| crystal | space group | functional | density of states within about 0.4 eV of the Fermi level [states/eV per atom] | highest zone-centre vibration of the computed cell [cm⁻¹] | energy of mixing from MgCuAl and MgAgAl in the Imma structure [meV/atom] |
|---|---|---|---|---|---|
| Al₄Ag₃CuMg₄ | P2/m, monoclinic | r²SCAN | 0.241 | 417.0 | 5.078 |